{"compound": "interstitial oxygen near the 4H-SiC(11-20)/SiO2 interface", "system": "interface 2, 0.4 Å into a-SiO2, charge 0: bonded to 1 C + 2 Si, charge -2: bonded to 2 Si", "method": "TASK", "remark": "one site in one model; shallow levels aren't counted; its rebonding leaves an atom further out short of a bond; its depth differs with its charge", "favored charge state with the Fermi energy at the 4H-SiC VBM [e]": 0.00, "thermodynamically stable charge state with the Fermi level at the 4H-SiC CBM [e]": -2}
{"compound": "RuSi", "space_group": "Pm-3m", "system": "Zn on Si's site, rich limits set by the pure elements or spontaneous vacancies, ignoring other compounds", "method": "optB86b-vdW on r2SCAN geometries", "remark": "not checked against measurements; may not be converged with the cell's size", "dissolution energy of Zn from bulk Zn (Ru-rich) [eV]": -0.36, "dissolution energy of Zn from bulk Zn (Si-rich) [eV]": 0.24}
{"compound": "monoclinic hafnium dioxide", "space_group": "P2_1/c, No. 14", "system": "La_{Hf}–Va_{O}, charge -1, on the O site with 3 Hf at 2.04 to 2.14 Å, atom: Hf with 6 O at 2.08 to 2.34 Å, 2.0 Å from the defect", "method": "r2SCAN ΔSCF", "remark": "such values missed their lab check, which had only other elements; the frozen core may make Hf's shifts 10 to 20% too large", "Hf 4f binding energy shift with respect to the pristine bulk [eV]": -0.86, "initial-state term of ΔEB(Hf 4f) (defective minus perfect crystal) [eV]": -0.38, "screening contribution to the Hf 4f binding-energy shift with respect to the pristine crystal [eV]": -0.48}
{"compound": "amorphous In-Zn-O with In:Zn = 1:1", "system": "In atom (bonded to 5 O; 3.62 Å from the defect) at interstitial H (charge -1; as a hydroxyl; nearest metals Zn at 2.3 Å, Zn at 2.5 Å, In at 2.8 Å, Zn at 3.3 Å and In at 3.3 Å)", "method": "r2SCAN", "remark": "not checked against measurements; a learned potential made the glass; it may ionize in a larger cell; metals trap two of the electrons, and in HSE06 such forms are almost never as stable as charge +1; without the cell's charged background, about 0.2 eV higher per unit of positive charge; with the core hole its sign may differ", "initial-state In 1s core-level binding energy shift relative to the In average in the defect-free film [eV]": 0.18, "In 1s binding energy shift in the initial-state approximation, relative to the same atom without the defect [eV]": -0.13}
{"compound": "V_O in a-In-Ga-Zn-O (In:Ga:Zn = 1:3:6)", "system": "site average", "method": "r2SCAN", "remark": "a learned potential made the glass; not checked against measurements; the RPA puts such levels lower in energy; some of its traps are shallow in r2SCAN, and may ionise in a larger cell", "(2+/0) CTL below the CBM [eV]": -0.17}
{"compound": "polar o-phase (Pca21) Hf0.5Zr0.5O2 (111) layer between two grounded Rh (111) contacts", "system": "6 cation planes thick, ordered alloy, fcc Rh strained to fit the film, abrupt single-domain model, polarization counted from cubic fluorite, with 1/2 F added for each outermost cation at its top interface, polarized toward the top interface", "method": "RPBE on r2SCAN+rVV10 geometries", "remark": "the same calculation in HSE06 missed its lab check; rough, as the potential in the film isn't linear; the film became distorted at an interface", "n-type Schottky barrier with polarisation pointing away from the interface [eV]": 2.02, "electron barrier height for polarization directed toward the interface [eV]": 2.26, "hole Schottky barrier height with polarization pointing away from the interface [eV]": 2.20, "hole barrier Φh at the interface with positive bound polarization charge [eV]": 1.96}
{"compound": "In2O3 in the amorphous phase", "system": "In atom (bonded to 6 O; 2.94 Å from the defect) at interstitial H (charge -1; as H on metal; nearest metals In at 1.7 Å, In at 2.2 Å, In at 2.6 Å, In at 2.8 Å and In at 2.9 Å)", "method": "LAK on r2SCAN geometries", "remark": "such values missed their lab check, which had only other elements; a learned potential made the glass; usually not the lowest form at this charge", "C_Q (e²qQ/h) of ¹¹⁵In [MHz]": -128}
{"compound": "Al3Ni2", "space_group": "P-3m1, No. 164", "system": "Ta_{Ni}", "method": "r2SCAN", "remark": "not checked against measurements; may not be converged with the cell's size", "dissolution energy of Ta with elemental bulk Ta and Ni as reference states [eV]": 4.12}
{"compound": "the reaction Rh(cod)(Cp)* → Rh(Cp)* + cod* on Rh(100)", "system": "cod: 1,5-cyclooctadiene", "method": "harmonic transition-state theory on optB88-vdW//rev-vdW-DF2", "remark": "the same calculation in rev-vdW-DF2 missed its lab check on barriers; a much lower path may exist; DFT didn't follow the whole path", "log10 of the forward rate constant in s⁻¹ at 200 °C": -7.2, "log10 of the forward rate constant in s⁻¹ at 300 °C": -3.5, "log10 of the forward rate constant in s⁻¹ at 400 °C": -1.0, "log10(k_rev/s⁻¹) at 300 °C, per site at unit coverages": -19.5, "log10 of the reactive sticking coefficient at 300 °C": -3.9}
{"compound": "NbN (100) surface, bare before adsorption, with 15.5 × 10¹⁴ H atoms/cm² adsorbed", "system": "surface area of 0.78 nm² per cell", "method": "r2SCAN+rVV10", "remark": "a rebuilt layer, which a real surface needn't reach", "Bader charge state (average net charge) of newly added H attached to 1 N [e]": 0.41, "average H-N distance for added H with 1 bonded N neighbors [Å]": 1.019}
{"compound": "an O vacancy with added S near the interface of amorphous La2O3 on amorphous SiO2", "system": "1.8 Å into the amorphous La2O3 from interface 1", "method": "HISS", "remark": "one site in one model; one charge is only metastable; the glass itself may hold the carrier; the defect moves or rebonds away from this site; includes a wider rearrangement of the stack; its depth differs with its charge; the same calculation in HSE06 missed its lab check", "E(0/-1) − EV, with EV of amorphous La2O3 [eV]": 5.70}
{"compound": "H2O2/F⁻-mediated oxidation of the Ge-Ge bond of Ge(GeH3)3-GeH3 (cluster model for Ge) in water", "system": "one-step oxidation by 1 molar preassociated etchant with 3 added explicit waters", "method": "PBE0-D3(BJ)/SMD//B3LYP-D4", "remark": "this method missed its lab check; the change with temperature is unreliable; ωB97M-V's barriers for Ge and SiGe are far above those from measured etch rates", "common logarithm of the transition-state theory (TST) rate per bond per second with 1 molar pre-associated etchant at 80 °C": -10.9}
{"compound": "2H-WSe2:Te (P63/mmc, 6.25% Se-site substitution, [Te] = 2.0×10²¹ cm⁻³)", "system": "bulk layered compound, periodic impurities in the neutral charge state, lattice vectors from r2SCAN+rVV10 before doping, SOC off", "method": "r2SCAN on r2SCAN+rVV10 geometries", "remark": "not checked against measurements", "Ec(0.25 of K→H) − E_CBM in the undoped host [eV]": 0.255, "Δ(E_valley − E_CBM) on doping for the conduction valley at fraction 0.25 from K toward H [eV]": 0.081, "depth of the valence valley at K below the valence band edge in the undoped host [eV]": 0.225, "Δ(E_VBM − E_K) of the valence valley at K on doping [eV]": -0.022}
{"compound": "Nb_5/NH-TiN(111) (full NH layer on the next N sites)", "system": "most stable flat-lying geometry", "method": "r2SCAN+rVV10", "remark": "an idealized termination; the flat form isn't level", "shortest Nb-Nb bond length in the cluster [Å]": 2.34, "minimum distance to surface N atoms [Å]": 1.98, "Bader net charge on the supported cluster (positive = electron-deficient) [e]": 3.47, "net spin magnetisation of the cluster by Hirshfeld partitioning [Bohr magnetons]": 0.6, "adhesion energy relative to the free cluster frozen in its supported geometry (positive = bound) [eV]": 8.72}
{"compound": "tin interstitial in amorphous LaAlO3", "system": "charge state 0, averaged over the lowest-energy site in each cell", "method": "DD-PBE0 on r2SCAN geometries", "remark": "not checked against measurements; a learned potential made the glass", "solution energy with a gas-phase Sn atom as reference [eV]": -0.46}
{"compound": "Si vacancy with added H near the interface of HfO2/SiO2 on Si(001)", "system": "at a depth of 3.0 Å in Si, measured from interface 1 between its upper (001) face and SiO2", "method": "HSE06", "remark": "one site in one model", "total spin magnetisation in charge state -1 [Bohr magnetons]": 0.00, "shortest bond length of the H atom, to Si, charge state -1 [Å]": 1.490, "IAO-based partial atomic charge on H at total charge -1 [e]": -0.08}
{"compound": "gallium(III) arsenide", "system": "Cu_{Ga}–H_{i}, spin-polarized, total moment 1 μB at charge state 0 and 0 μB at charge state -1", "method": "r2SCAN", "remark": "depends on the cell's size", "generalized coordinate change ΔQ, charge states 0/-1 [amu^½ Å]": 1.36, "peak atomic displacement for the 0/-1 charge-state pair [Å]": 0.05}
{"compound": "α-aluminium oxide", "system": "Mg_{Al}–Si_{Al}, charge +1, spin 1/2, about C1 symmetry, nucleus: Si with 6 O at 1.76 to 1.89 Å, part of the defect, 5.56 Å from the atom with the most spin", "method": "HSE06", "Voronoi spin population of the atom [electrons]": 0.000}
{"compound": "hafnium", "space_group": "P6_3/mmc, No. 194", "system": "B_{i} migration", "method": "r2SCAN", "remark": "this method missed its lab check on diffusivities", "migration energy for three-dimensional diffusion excluding zero-point energy [eV]": 2.21, "zero-point-corrected energy barrier to three-dimensional migration [eV]": 2.17}
{"compound": "IGZO", "space_group": "P2/m, No. 10", "system": "Ga_{Zn}–Va_{In}, cations ordered, In site, first shell of 6 O with mean distance 2.19 Å, m_tot = 1 μB at q = -1 and 0 μB at q = -2", "method": "DD-r2SCAN", "(-/2-) CTL above the VBM [eV]": 1.96, "(-/2-) CTL below the CBM [eV]": 2.12}
{"compound": "SiHCH3* dissociation to SiCH3* and H* on Mo/Si-terminated t-MoSi2(110)", "method": "harmonic transition-state theory on rev-vdW-DF2", "remark": "this method missed its lab check on barriers; no saddle was found on the path", "log10 of the forward rate constant in s⁻¹ at 200 °C": 13.0, "log10 of the forward rate constant in s⁻¹ at 300 °C": 13.1, "log10 of the forward rate constant in s⁻¹ at 400 °C": 13.1, "log10(k_rev/s⁻¹) at 300 °C, per site at unit coverages": 12.9}
{"compound": "amorphous Si2N2O with 1.7 NH2, 3.4 OH and 3.4 NH per nm²", "system": "etch step (*N)(*O)2Si(NH2) + HF(g) → (*O)2SiF(NH2) + *NH (HF breaking the Si-N back bond), at the Si that starts bonded to O at 1.63, O at 1.64, N at 1.71 and N at 1.72 Å, whose 1.72 Å bond breaks, 1.18 nm² cell", "method": "r2SCAN+rVV10", "remark": "its edge-sharing tetrahedra may be unusually reactive; one patch of a glass that a learned potential made; one site of one small amorphous model; the surface is metastable, as it has a lower form", "dipole change Δμ per cell along the outward surface normal (adsorbed-product state minus starting surface) [e Å]": 0.07}
{"compound": "Si self-diffusion along the Σ3 (111)[1-10] symmetric tilt grain boundary in diamond-cubic Si", "system": "with charge 0", "method": "HSE06", "remark": "not checked against measurements; a filled level lies in the conduction band, so the defect's own charge may not be the cell's; not relaxed in its magnetic state", "activation energy difference relative to bulk diffusion, along the easiest direction [eV]": -0.24}
{"compound": "reaction Ti(CH3)2Cp2* → Ti(CH3)Cp2* + CH3* on Si-terminated C54-TiSi2(111) precovered with 17.6 Ti per nm²", "system": "in-plane cell area 1.82 nm²", "method": "harmonic transition-state theory on RPBE//rev-vdW-DF2", "remark": "the program warned about an electronic state; a lower path, on which other bonds change too, may exist; only an estimate, as no saddle converged; may be too fast, as any rise to the separated fragments isn't counted", "log10 of the reactive sticking coefficient at 300 °C": 0.0}
{"compound": "clean Au(111) single-crystal surface", "system": "ordered monolayer of the sulfonic acid C6H6O3S (R-SO3H → RSO3* + ½ H2, R = phenyl)", "method": "BEEF-vdW on rev-vdW-DF2 geometries", "remark": "not checked against measurements; without the herringbone reconstruction; a small difference, which magnifies errors", "incremental reaction energy per added molecule (3.43 → 3.92 nm⁻², negative if exothermic) [eV]": -0.5, "incremental reaction energy per added molecule (3.92 → 4.58 nm⁻², negative if exothermic) [eV]": -0.4}
{"compound": "single Bi atom adsorbed at an A-type, square-microfaceted step of Pt(111)", "method": "RPBE", "remark": "the same calculation in r2SCAN+rVV10 missed its lab check on barriers", "Ed on the upper terrace (hop mechanism) [eV]": 0.212, "edge-diffusion activation barrier at the lower step edge (hop mechanism) [eV]": 0.489, "energy barrier for an adatom at the upper step edge to hop down to the lower terrace [eV]": 0.498, "ES barrier for descent by hopping, E_saddle(step) − E_saddle(terrace) [eV]": 0.159, "activation energy for step descent via the exchange mechanism, starting at the upper edge [eV]": 0.532, "Ehrlich–Schwoebel barrier for exchange (step-descent saddle energy minus terrace saddle energy) [eV]": 0.192}
{"compound": "free-standing (11-20) film of 12 cation layers cut from hexagonal (P-3m1) La2O3", "system": "3.9 x 3.9 x 6.1 Å reference cell for hkl, uncovered surfaces", "method": "r2SCAN+rVV10", "remark": "the same calculation in HSE06 missed its lab check; the k-mesh can miss a band edge", "ionisation potential from the bulk valence band maximum averaged over the two faces [eV]": 4.36}
{"compound": "2×1-reconstructed Ge(001), otherwise Cl-terminated", "system": "reaction SiHCl3(g) → SiCl3* + H* (dissociative adsorption) at the two atoms of one dimer (bare Ge and bare Ge), A = 2.56 nm² per surface cell", "method": "rev-vdW-DF2//r2SCAN+rVV10", "remark": "r2SCAN+rVV10 missed its lab check on barriers", "activation barrier from the adsorbed state [eV]": 1.12, "TS energy vs. separated reactants [eV]": 0.49, "barrier for the reverse reaction [eV]": 1.65, "Ea,overall (largest energy increase from any state to a later one) [eV]": 1.12}
{"compound": "gallium(III) phosphide", "system": "Ti_{Ga}, charge -1, spin 1, about Td symmetry, nucleus: Ti with 4 P at 2.45 Å, part of the defect and with the most spin", "method": "HSE06", "remark": "transition-metal guests' couplings missed their lab check; the orbital term is left out, and may be large", "dipolar hyperfine constant T for ⁴⁷Ti (A∥ = a_iso + 2T) [MHz]": 0.00}
{"compound": "the aqueous cleavage of the Hf-O bond of Hf(OH)3-OY(OH)2(H2O) (a cluster model of doped or mixed HfO2) by F⁻", "system": "3 further explicit waters, etchant at 1 mol/L, a path on which the metal first binds the new group", "method": "ωB97M-V/C-PCM//B3LYP-D4", "remark": "this method missed its lab check; the metal has fewer neighbors than in many solids, so may react far more easily than its film; the metal may hold too few waters; ωB97M-V's barriers on metals are below measured ones; forms with a further bridge, which can be much lower, were left out", "ΔG‡ at 25 °C (maximum rise in G from the reactants or any prior minimum) [kJ/mol]": 50.1, "decadic logarithm of the Eyring–Polanyi rate per bond in s⁻¹ at 25 °C with etchant at 1 mol dm⁻³": 4.0}
{"compound": "ordered PbZr0.5Ti0.5O3", "space_group": "R3m, No. 160", "system": "Pd_{Ti}", "method": "DD-RSH-CAM", "remark": "this charge state isn't settled", "shortest Pd–O bond length, q = +2 [Å]": 1.95, "Pd dopant offset from the lattice site at q = +2 [Å]": 0.19}
{"compound": "In-Ga-Zn oxide (amorphous, 10:1:1 metal atomic ratio)", "system": "O atom (bonded to 2 In and 1 Zn; 2.78 Å from the defect) at an O vacancy (charge 0; the missing O was bonded to 2 Ga and 1 Zn; nearest metals Ga at 1.5 Å, Ga at 1.7 Å, Zn at 2.1 Å, Ga at 3.2 Å and In at 3.5 Å)", "method": "r2SCAN", "remark": "such values missed their lab check; a learned potential made the glass; it may ionize in a larger cell", "¹⁷O quadrupolar coupling constant C_Q [MHz]": 3.26, "electric field gradient asymmetry parameter": 0.44}